Calculated properties

LDA run on monoclinic O3SiZn (space group C2/m), +2% uniaxial deformation along [010] (remark: doubtful) finished: harmonic average of the effective mass of holes over crystal directions = 1.826 m₀
PBE0@PBE run on trigonal Cd2MgS2Se (space group P3m1) finished: calculated minimum direct band gap = 2.587 eV
WC run on trigonal ordered CdS0.5Se0.5 (space group P3m1) finished: calculated E_gap = 0.54 eV
LDA run on tetragonal W-Cu compound WCu (space group P4/mmm) finished: volume per atom = 13.3 Å³/atom